DFT results

At the LAK on r²SCAN geometries level, an O atom (bonded to 4 In; 3.29 Å from the defect) at an O vacancy holding two H (charge +2; as one H on metal and a hydroxyl; the missing O was bonded to 3 In; nearest metals In at 1.8 Å, In at 2.2 Å, In at 2.3 Å, In at 3.7 Å and In at 3.7 Å) in amorphous In-Ga oxide (In:Ga = 3:1) (remark: such values missed their lab check; a learned potential made the glass) shows a quadrupole coupling C_Q of ¹⁷O of 2.03 MHz.
According to DFT (r2SCAN), an O atom (bonded to 1 In and 2 Ga at 1.82 to 2.12 Å) in amorphous InGaZnO4 quenched at 270 K/ps (defect-free, melt-quenched sample 2) (remark: such values missed their lab check; a learned potential made the glass) has a quadrupole coupling C_Q of ¹⁷O of 4.59 MHz and a field-gradient asymmetry η of 0.88.